{"formula": "Ca2Pd2Ag", "sg": "Immm", "case": "(100) surface, 6.7 Å film", "xc": "HSE12s+SOC", "remark": "doubtful: it includes the strain energy of another functional's geometry", "surface energy [J/m2]": 0.9}
{"formula": "WMo11", "sg": "Immm", "case": "neutral Mo-site vacancy (site 2 of 5), 24-atom cell", "xc": "mBEEF", "density of states within about 0.4 eV of the Fermi level [states/eV per atom]": 0.651}
{"formula": "SrMg2Zn2In2", "sg": "R-3m", "xc": "GAM", "remark": "doubtful: it includes the strain energy of another functional's geometry", "energy of formation [eV/atom]": 0.1}
{"formula": "CV2", "sg": "P-3m1", "case": "Zr-on-vanadium substitution, 1 in 18", "xc": "MS-B86bl", "remark": "doubtful: it includes the strain energy of another functional's geometry", "substitution energy [eV]": 1.0}
{"formula": "BaSrPt", "sg": "P3m1", "xc": "SevenNet-0 (machine-learned potential)", "lowest optical phonon at the zone centre (negative if imaginary) [cm⁻¹]": 65.64}
{"formula": "TiTa2W2Mo4", "sg": "C2/m", "case": "(100) surface, 6.4 Å film", "xc": "EAM (force field)", "surface energy [J/m2]": 2.6}
{"formula": "Co2NiAg", "sg": "P4mm", "xc": "EAM (force field)", "bulk modulus [GPa]": 138}
{"formula": "Ba2Pd3AgIn4", "sg": "C222", "case": "neutral Pd vacancy (4-fold site), 30-atom cell, from the pure elements", "xc": "r²SCAN", "defect formation energy [eV]": 1.2}
{"formula": "Au3Al2", "sg": "Pnma", "xc": "HSE06", "remark": "doubtful: it includes the strain energy of another functional's geometry", "energy of formation [eV/atom]": -0.4}
{"formula": "Co5Pt2", "sg": "C2/m", "xc": "PBEsol+DMFT", "largest lasting moment of a d shell in the paramagnet [μB]": 1.101, "largest instantaneous moment of a d shell [μB]": 1.739, "mass enhancement of the quasiparticles": 2.761}
{"formula": "Fe4RhPt", "sg": "F-43m", "case": "neutral Fe-on-Rh antisite, 24-atom cell", "xc": "r²SCAN", "mean outward shift of the defect site's first shell of neighbours [Å]": -0.012, "largest shift of a host atom [Å]": 0.075}
{"formula": "La3NiAl5", "sg": "P-62m", "xc": "PET-OMat-S (machine-learned potential)", "elastic constant C44 [GPa]": 58.01, "Poisson's ratio (Hill average)": 0.260}
{"formula": "Sn4SbP2", "sg": "R-3m", "case": "Al-on-Sn substitution (6-fold site), 1 in 16", "xc": "HSE06", "density of states within about 0.4 eV of the Fermi level [states/eV per atom]": 0.307}
{"formula": "MgCdZn4O6", "sg": "P3", "case": "Li-on-Zn substitution (site 1 of 2), 1 in 12", "xc": "optB88-vdW", "remark": "doubtful: it includes the strain energy of another functional's geometry", "substitution energy [eV]": 0.6}
{"formula": "Sr2NiCuP2 (11-20) surface", "sg": "P-6m2", "case": "5.9 Å film", "xc": "r²SCAN", "mean distance to the nearest neighbour [Å]": 2.464, "distance between the film's outermost nuclei [Å]": 4.222, "shortest distance between two atoms [Å]": 2.154}
{"formula": "Sc6SnGeS4", "sg": "C2/m", "xc": "PET-OMat-S (machine-learned potential)", "volume [Å³/atom]": 19}
{"formula": "TiNiSnS3", "sg": "P21/m", "xc": "rVV10", "lowest optical phonon at the zone centre (negative if imaginary) [cm⁻¹]": 36.03}
{"formula": "NbMoF6", "sg": "P4/mmm", "xc": "HSE06", "remark": "doubtful", "net moment [μB/atom]": 0.4}
{"formula": "Pt2AgS4", "sg": "I41/amd", "case": "Te-on-S substitution, 1 in 16", "xc": "LDA", "remark": "doubtful: it includes the strain energy of another functional's geometry", "substitution energy [eV]": 0.5}
{"formula": "Ti2AlN", "sg": "P63/mmc", "case": "Mg-on-Al substitution, 1 in 8", "xc": "rMS-RPBEl", "density of states within about 0.4 eV of the Fermi level [states/eV per atom]": 0.435}
{"formula": "TiTaCN", "sg": "R3m", "xc": "GGA-PBEsol", "energy of formation [eV/atom]": -1.2}
{"formula": "V8Cr (100) surface", "sg": "I4/mmm", "case": "4.4 Å film", "xc": "HSE03", "computed band gap [eV]": 0.0}
{"formula": "RhPdNi2Ge2", "sg": "P4mm", "case": "neutral Pd-on-Ge antisite (next to 4 Ni, 4 Pd and 1 Rh), 24-atom cell", "xc": "HISS", "density of states within about 0.4 eV of the Fermi level [states/eV per atom]": 0.428}
{"formula": "Sc5Ag4In", "sg": "P4/mmm", "case": "neutral Ag-site vacancy (site 2 of 2), 40-atom cell, from the pure elements", "xc": "r2SCAN-L", "remark": "doubtful: it includes the strain energy of another functional's geometry", "defect formation energy [eV]": 1.3}